Computed values

[EAM (force field)] tetragonal CoNi5 in P4/mmm: K0 = 158 GPa
[ωB97X] monoclinic LaHS2 in P21/m, neutral Xe_{i} defect, 32 atoms/cell: theoretical widest DOS gap near the Fermi level EF = 8.369 eV, theoretical HOMO-LUMO gap = 8.369 eV
[MACE-MPA-0 (machine-learned potential)] tetragonal Fe4Co3 in I4/mmm: K0 = 211 GPa
[BEEF-vdW] rhombohedral ZrCoSiGe in R3m, As_{Si} defect, 25% As doping: average DOS within approximately ±0.4 eV of the Fermi level = 0.552 states/eV per atom
[hybrid DFT (HSE06)] tetragonal germanium disulfide in I-42d, Te_{S} defect, 1/32 substitution: lattice parameter a = 5.769 angstrom, length of lattice vector c = 9.047 angstrom, ⟨d⟩ from the doped site to its 2 NNs = 2.537 angstrom, relative change in volume per atom = 1.676 %
[DFT (r2SCAN)] LuAg4 in C2/m, neutral Lu-on-Ag antisite, 30-atom cell: average DOS within approximately ±0.4 eV of the Fermi level = 0.307 states/eV per atom
[PBEsol+SOC] V6AlSn in Pm-3: average DOS within approximately ±0.4 eV of the Fermi level = 1.396 states/eV per atom, largest local magnetic moment (spin contribution) = 0.168 μB, highest atom-resolved orbital moment mL in absolute value = 0.002 μB
[r2SCAN-L] trigonal In7Sn2 in P-31m, Pb_{Sn} defect, 1/6 substitution: average DOS within approximately ±0.4 eV of the Fermi level = 0.484 states/eV per atom